Crystal; Space group; Method; Shear modulus [GPa]; Young's modulus [GPa]
NbMn2Ni9; P4/mmm, #123; r2SCAN; 95; 245
LaNi9Si2; I41/amd; r2SCAN; 81; 210